First-principles data

ordered Ta0.25Nb0.75CoGe (P-43m) | PBEsol | mean high-frequency relative permittivity: 21.87 | direction-averaged n(0): 4.677 | birefringence (n_e − n_o): 0.000
VP (I41md) | LDA (remark: doubtful: it includes the strain energy of another functional's geometry) | E − E(NiAs-type): -16.26 meV per atom